[LDA] tetragonal PbGeTe₄ (space group I422): heat of formation = 0.00 eV per atom
[HSE] monoclinic In₂Ca₂SrAs₄ (space group C2/m): cell volume per atom = 29.3 Å³ per atom
[TASK] tetragonal AlScN₂ (space group P4/mmm), -0.8% biaxial strain in the (001) plane: calculated bandgap energy = 1.49 eV
[GGA-PBEsol] SrAl2Se4 (space group I422): second-order elastic constant C33 = 101.2 GPa, second-order elastic constant C44 = 23.40 GPa, νH = 0.243, polycrystalline longitudinal sound velocity = 3.891 km s⁻¹, transverse elastic wave velocity in the polycrystal = 2.267 km s⁻¹, θD^el = 252.8 K